First-principles data

1. Lu2VAsO8 (space group I-4m2): r2SCAN+D3(BJ)-ATM orientationally averaged electronic relative permittivity εr,∞ 3.786, directionally averaged long-wavelength refractive index 1.946, birefringence (ne − no) 0.156
2. YRhCoP2 (space group I-4m2, No. 119): MS-PBEl (remark: not the ground state) V/N 14.8 Å³ per atom